RPBE predicts that Li₆La₂C₂SeS (space group Cm) (remark: doubtful: it includes the strain energy of another functional's geometry) has an energy relative to the composition-weighted average of Li₃LaCS and Li₃LaCSe in their P3m1 forms of 2.564 meV/atom.